Computed values

PBE run on NbTeSe, ultrathin sheet (remark: doubtful) finished: DOS within ~0.4 eV of EF = 0.638 states/eV per atom
LDA run on ScSbTe3 in P2/m, sheet, 2 layers finished: EA = 5.13 eV
PBE+D3(BJ) run on Au3Mg2 in P-3m1, (0001) surface, 16.8 Å film (remark: doubtful: it includes the strain energy of another functional's geometry) finished: γ_surf = 1.07 J/m^2
LDA run on thortveitite-type indium disilicate(110), film 5.1 angstroms in thickness finished: nearest-neighbor distance averaged over all atoms = 1.707 Å, distance between the top and bottom atomic planes of the slab = 4.146 Å, closest atom–atom distance = 1.625 Å
HSE06 run on Hf₃N₄ (hafnium(IV) nitride) in I4̄3d, no. 220, neutral Hf vacancy, 28-atom supercell finished: computed width of the largest electronic gap close to EF = 2.795 eV, computed gap between the highest occupied and lowest unoccupied levels = 0.000 eV [lab value: undoped Hf3N4 (cubic Th3P4 type, I-43d): band gap 1.8 eV (nearly direct; spectroscopy combined with theory, soft X-ray spectroscopy)]
PBEsol run on LN-type zinc metastannate (remark: doubtful) finished: total (electronic + ionic) dielectric constant = 16.1
LAK run on ZnPtO₂ in P4/nmm, no. 129, ultrathin sheet, 3-layer (remark: doubtful) finished: directional harmonic mean hole mass ⟨1/mh*⟩⁻¹ = 1.409 mₑ
PBE+D2 run on InB₂N₃ in R3̄c, no. 167, ultrathin sheet, 1L finished: EA = 2.00 eV
PBE run on zinc metagermanate ilmenite(112̄0), film 5.0 angstroms in thickness finished: γ_surf = 0.94 J/m^2
PBE run on AlB₂N₃(010) in Cm, no. 8, film 7.9 angstroms in thickness finished: EA = 2.73 eV
PBE+D3(BJ) run on HfSeTe in P3m1, sheet, 3 layers finished: nearest-neighbor distance averaged over all atoms = 2.737 Å, vertical height h between the lowest and highest atoms = 16.16 Å, mean interlayer spacing ⟨d⟩ = 6.389 Å
PBEsol run on CuCrSe2 in R3m (remark: doubtful) finished: DOS within ~0.2 eV of EF = 0.156 states/eV per atom, spin polarization ratio near the Fermi energy = 83.51 %
PBEsol run on Li₅NCl₂ in R3̄m, no. 166 finished: unit cell dimension a = 3.605 Å, lattice parameter c = 28.36 Å
PET-OMAD-S (machine-learned potential) run on SnMg₄GeSi₂N₈ in P1, no. 1 finished: Voigt–Reuss–Hill shear modulus = 83.88 GPa, VRH-averaged elastic modulus E = 212.7 GPa, frequency of the highest optical mode at Γ in the computed cell = 836.9 cm-1, formation energy referenced to the Pc phases of Mg₂GeSiN₄ and Mg₂SnSiN₄ = 8.008 meV/atom
PBE run on Sc5GaN6 in C2/m (remark: without LO-TO splitting) finished: highest phonon wavenumber at q = 0 (without LO–TO splitting) = 635 cm-1
r2SCAN run on Ga₄Ti₅ in P6₃/mcm, no. 193, neutral Ga vacancy (8-fold site), 36-atom supercell (remark: doubtful: the average over energy may be far from the value at the Fermi level itself, and can even change the other way) finished: DOS within ~0.4 eV of EF = 0.991 states/eV per atom